r2SCAN+rVV10 gives NdTeF [No. 129] a crystal density of 7.28 g/cm³ and a ΔE vs. competing phases of 35 meV atom⁻¹.
r2SCAN+rVV10 gives SnGa2CdAs4 [No. 121] a crystal density of 5.54 g/cm³, a ΔE vs. competing phases of 24 meV atom⁻¹ and a cohesive energy per atom of 3.17 eV atom⁻¹.